Computed values

berndtite (tin disulfide) (space group P-3m1), -2.4% (0001) biaxial strain, out-of-plane dimension fixed by PBE+D3 => ΔE vs. the undeformed cell 14.52 meV/atom, average in-plane stress (tensile positive) -4.143 GPa
Mg3FeSi2O8 (space group Pmc2_1), +0.75% uniaxial strain parallel to [010] by SevenNet-0 (machine-learned potential) => ΔE vs. the undeformed cell 0.407 meV/atom, σ_uniaxial (tensile > 0) 1.604 GPa
Y3Sc4GaN8 (space group Pmmm), -2% uniaxial strain along [100] by PET-MAD-S 1.6 (machine-learned potential) => ΔE vs. the undeformed cell 5.055 meV/atom, σ_uniaxial (tensile > 0) -6.590 GPa
Si2GeO6 (space group C222), -2% biaxial strain in the (010) plane by LDA => ΔE vs. the undeformed cell 6.325 meV/atom, average in-plane stress (tensile positive) -3.334 GPa
spinel zinc chromite, +2.4% (001) biaxial strain, out-of-plane dimension fixed by r²SCANh (remark: not the ground state; doubtful: it includes the strain energy of another functional's geometry) => ΔE vs. the undeformed cell 12.66 meV/atom
R8 silicon, +1% uniaxial strain parallel to [0001] by PBE => ΔE vs. the undeformed cell 0.673 meV/atom, σ_uniaxial (tensile > 0) 1.193 GPa
rock-salt TiN (space group Fm-3m), +3% biaxial strain in the (110) plane, other dimensions held by MEAM (force field) => ΔE vs. the undeformed cell 35.62 meV/atom, average in-plane stress (tensile positive) 18.45 GPa
indium monosulfide, atomically thin sheet, +2.4% in-plane biaxial strain by revTPSS => ΔE vs. the undeformed cell 6.169 meV/atom, mean in-plane 2D stress (positive = tensile) 1.649 N/m
BiSbSe3 (space group R3m), +1% (0001) biaxial strain, out-of-plane dimension fixed by PBE+D3(BJ) => ΔE vs. the undeformed cell 1.898 meV/atom, average in-plane stress (tensile positive) 1.093 GPa
ordered In0.75Ga0.25Sb0.25As0.75 (space group Pmm2), +2% (001) biaxial strain, out-of-plane dimension fixed by PET-OMat-S+D3(BJ) (machine-learned potential) => ΔE vs. the undeformed cell 7.845 meV/atom, average in-plane stress (tensile positive) 2.098 GPa
TaNbO5 (space group P2/m), +3.38% shear strain between [010] and [100] by PET-MAD-S 1.6 (machine-learned potential) => ΔE vs. the undeformed cell 0.211 meV/atom, shear stress 1.833 GPa
Ti2Sn2S7Se (space group P3m1), +1.2% uniaxial strain along [1-100] by PBE+D3(BJ) => ΔE vs. the undeformed cell 0.940 meV/atom, σ_uniaxial (tensile > 0) 1.309 GPa